Computed values

compound & case & method & remark & result \\
\hline
surface of amorphous Al2O3, initially clean, with HCl adsorbed at an areal density of 5.4 nm⁻² & reaction HCl(g) → HCl(surface, split or whole), 1.11 nm² surface cell & (RPA+rSE)@PBEsol//r2SCAN+rVV10 & not checked against measurements; a rebuilt layer, which a real surface needn't reach; one patch of a glass that a learned potential made & integral reaction energy at this coverage, averaged from zero coverage -1.35 eV \\
initially bare AlN(10-10), after replacing 4.3 N per nm² by 3 F each & reaction N(surface) + 3/2 F2(g) → 3 F(surface) + 1/2 N2(g), 0.93 nm² cell & HSE06//r2SCAN+rVV10 & not checked against measurements; a rebuilt layer, which a real surface needn't reach & integral reaction energy at this coverage, averaged from zero coverage -12.87 eV \\
Ir(111) slab, initially bare, with N surface coverage of 15.7 atoms per square nanometre & reaction N(g) → N(surface), 0.76 nm² surface cell & rev-vdW-DF2//r2SCAN+rVV10 & r2SCAN+rVV10 missed its lab check; a rebuilt layer, which a real surface needn't reach & integral reaction energy at this coverage, averaged from zero coverage -4.45 eV \\
rearranged form of bare C54-TiSi2(001), after adsorbing 15.3 Cl per nm² & reaction Cl(g) → Cl(surface), 1.57 nm² surface cell & rev-vdW-DF2//r2SCAN+rVV10 & not checked against measurements; a rebuilt layer, which a real surface needn't reach & integral reaction energy at this coverage, averaged from zero coverage -3.36 eV \\
initially bare Si(100), with buckled dimers (p(2×2)), after adsorbing 5.1 F per nm² & reaction 1/2 F2(g) → F(surface), 1.18 nm² cell & HSE06//r2SCAN+rVV10 & r2SCAN+rVV10 missed its lab check on metals & integral reaction energy at this coverage, averaged from zero coverage -4.78 eV; mean differential reaction energy over the coverage step from 3.4 per nm² to this coverage -4.78 eV \\
rearranged form of bare β-Si3N4(0001), after replacing 2.0 N per nm² by 3 F each & reaction N(surface) + 3 HF(g) → 3 F(surface) + NH3(g), 1.50 nm² cell & r2SCAN+rVV10 & not checked against measurements; a rebuilt layer, which a real surface needn't reach; its edge-sharing tetrahedra may be unusually reactive & integral reaction energy at this coverage, averaged from zero coverage -9.27 eV; mean differential reaction energy over the coverage step from 1.3 per nm² to this coverage -10.00 eV \\
hydroxylated monoclinic HfO2(-111) at 2.3 terminal and 2.3 bridging OH per 100 Å², after adsorbing 3.1 HF per 100 Å² & reaction HF(g) → HF(surface, split or whole), 1.31 nm² surface cell & RPBE//r2SCAN+rVV10 & not checked against measurements & integral reaction energy at this coverage, averaged from zero coverage -1.19 eV; mean differential reaction energy over the coverage step from 1.5 per nm² to this coverage -1.09 eV \\
Si0.5Ge0.5(100)-(2×1) with one H per dimer atom, after adsorption of 4.9 HCl per nm² & reaction HCl(g) → HCl(surface, split or whole), 1.23 nm² surface cell & r2SCAN+rVV10 & this method missed its lab check on metals; a rebuilt layer, which a real surface needn't reach; one random arrangement of the alloy & integral reaction energy at this coverage, averaged from zero coverage -0.83 eV; mean differential reaction energy over the coverage step from 3.3 per nm² to this coverage -0.75 eV \\
Al(110) slab, initially bare, with O surface coverage of 26.7 atoms per square nanometre & reaction 1/2 O2(g) → O(surface), 0.90 nm² surface cell & rev-vdW-DF2//r2SCAN+rVV10 & r2SCAN+rVV10 missed its lab check; a rebuilt layer, which a real surface needn't reach & integral reaction energy at this coverage, averaged from zero coverage -4.98 eV; mean differential reaction energy over the coverage step from 17.8 per nm² to this coverage -5.20 eV \\
(-111) surface of monoclinic ZrO2, bare at first, then loaded with 5.3 HF per nm² & reaction HF(g) → HF(surface, split or whole), 1.33 nm² surface cell & HSE06//r2SCAN+rVV10 & not checked against measurements; a rebuilt layer, which a real surface needn't reach & integral reaction energy at this coverage, averaged from zero coverage -1.61 eV; mean differential reaction energy over the coverage step from 3.0 per nm² to this coverage -1.50 eV \\
Cu(111) slab, initially bare, with I surface coverage of 9.1 atoms per square nanometre & reaction 1/2 I2(g) → I(surface), 0.66 nm² surface cell & RPBE//r2SCAN+rVV10 & r2SCAN+rVV10 missed its lab check; a rebuilt layer, which a real surface needn't reach & integral reaction energy at this coverage, averaged from zero coverage -0.67 eV; mean differential reaction energy over the coverage step from 6.1 per nm² to this coverage 0.21 eV \\
initially clean InP(110) after adsorption of 10.9 F atoms per nm² & reaction F(g) → F(surface), 1.47 nm² surface cell & HSE06//r2SCAN+rVV10 & r2SCAN+rVV10 missed its lab check on metals; a rebuilt layer, which a real surface needn't reach & integral reaction energy at this coverage, averaged from zero coverage -4.14 eV \\
initially bare Ni(100), after adsorbing 16.7 H per nm² & reaction 1/2 H2(g) → H(surface), 0.96 nm² cell & r2SCAN+rVV10 & this method missed its lab check & integral reaction energy at this coverage, averaged from zero coverage -0.61 eV; mean differential reaction energy over the coverage step from 12.5 per nm² to this coverage -0.59 eV \\
initially bare GaAs(110), after adsorbing 8.9 Cl per nm² & reaction HCl(g) → Cl(surface) + 1/2 H2(g), 1.35 nm² cell & rev-vdW-DF2//r2SCAN+rVV10 & r2SCAN+rVV10 missed its lab check on metals; a rebuilt layer, which a real surface needn't reach & integral reaction energy at this coverage, averaged from zero coverage -0.78 eV \\
F-substituted rutile TiO2(110) (initially bare, 5.2 O/nm² replaced, 2 F per O) & reaction O(surface) + F2(g) → 2 F(surface) + 1/2 O2(g), 1.15 nm² surface cell & r2SCAN+rVV10 & not checked against measurements; sensitive to the slab's thickness & integral reaction energy at this coverage, averaged from zero coverage -4.70 eV \\
(0001) face of α-quartz SiO2 with 9.7 geminal silanols per nm², after 3.5 OH per nm² were substituted by Cl & reaction OH(surface) + 1/2 Cl2(g) → Cl(surface) + 1/2 O2(g) + 1/2 H2(g), 1.44 nm² surface cell & RPBE//r2SCAN+rVV10 & not checked against measurements & integral reaction energy at this coverage, averaged from zero coverage 1.94 eV \\
initially clean TiN(100) after adsorption of 5.6 Br atoms per nm² & reaction HBr(g) → Br(surface) + 1/2 H2(g), 0.71 nm² surface cell & rev-vdW-DF2//r2SCAN+rVV10 & not checked against measurements & integral reaction energy at this coverage, averaged from zero coverage -1.54 eV \\
Ru(0001) slab, initially bare, with H surface coverage of 1.3 atoms per square nanometre & reaction H(g) → H(surface), 0.76 nm² surface cell & RPBE//r2SCAN+rVV10 & r2SCAN+rVV10 missed its lab check & integral reaction energy at this coverage, averaged from zero coverage -2.73 eV \\
hydroxylated MgO(111), with 13.1 bridging OH per nm², after replacing 3.3 OH per nm² by Cl & reaction OH(surface) + 1/2 Cl2(g) → Cl(surface) + 1/2 O2(g) + 1/2 H2(g), 0.92 nm² cell & RPBE//r2SCAN+rVV10 & not checked against measurements & integral reaction energy at this coverage, averaged from zero coverage 1.35 eV \\
initially bare RuAl(110), after adsorbing 16.0 S per nm² & reaction H2S(g) → S(surface) + H2(g), 1.00 nm² cell & RPBE//r2SCAN+rVV10 & r2SCAN+rVV10 missed its lab check; a rebuilt layer, which a real surface needn't reach; r2SCAN+rVV10's magnetism here may be an artefact & integral reaction energy at this coverage, averaged from zero coverage -0.70 eV \\
germanium (100) surface, initially bare with p(2×2) buckled dimers, with 12.5 × 10¹⁴ Br atoms/cm² adsorbed & reaction Br(g) → Br(surface), 1.28 nm² surface cell & r2SCAN+rVV10 & this method missed its lab check on metals; a rebuilt layer, which a real surface needn't reach & integral reaction energy at this coverage, averaged from zero coverage -2.66 eV \\
4H-SiC(0001), with one H on each top Si atom, after adsorbing 1.0 O per nm² & reaction 1/2 O2(g) → O(surface), 0.98 nm² surface cell & rev-vdW-DF2//r2SCAN+rVV10 & r2SCAN+rVV10 missed its lab check on metals; on the hexagonally stacked one of this polytype's two terraces & integral reaction energy at this coverage, averaged from zero coverage -3.30 eV \\
hydroxylated bixbyite In2O3(111), with 3.4 bridging OH per nm², after replacing 0.6 OH per nm² by F & reaction OH(surface) + 1/2 F2(g) → F(surface) + 1/2 O2(g) + 1/2 H2(g), 1.78 nm² cell & RPBE//r2SCAN+rVV10 & not checked against measurements & integral reaction energy at this coverage, averaged from zero coverage -0.83 eV \\
initially bare wurtzite ZnO(10-10) with 6.0 O/nm² each replaced by 2 F & reaction O(surface) + 2 HF(g) → 2 F(surface) + H2O(g), 1.34 nm² surface cell & r2SCAN+rVV10 & not checked against measurements & integral reaction energy at this coverage, averaged from zero coverage -1.74 eV; mean differential reaction energy over the coverage step from 4.5 per nm² to this coverage -2.12 eV \\
GaN(10-10), bare before modification, with each of 3.0 N per nm² replaced by 3 Cl & reaction N(surface) + 3 HCl(g) → 3 Cl(surface) + NH3(g), 0.99 nm² surface cell & HSE06//r2SCAN+rVV10 & not checked against measurements; a rebuilt layer, which a real surface needn't reach & integral reaction energy at this coverage, averaged from zero coverage -3.38 eV; mean differential reaction energy over the coverage step from 2.0 per nm² to this coverage -2.38 eV \\
W(110) slab, initially bare, with O surface coverage of 10.6 atoms per square nanometre & reaction 1/2 O2(g) → O(surface), 0.85 nm² surface cell & r2SCAN+rVV10 & this method missed its lab check & integral reaction energy at this coverage, averaged from zero coverage -4.39 eV; mean differential reaction energy over the coverage step from 7.1 per nm² to this coverage -4.12 eV \\
surface formed by adsorbing 10.6 H per nm² on clean NiSi(010) (Miller indices in the Pnma cell whose shortest axis is b) & reaction H(g) → H(surface), 1.13 nm² surface cell & RPBE//r2SCAN+rVV10 & not checked against measurements; a rebuilt layer, which a real surface needn't reach; the starting surface has a lower form & integral reaction energy at this coverage, averaged from zero coverage -2.48 eV \\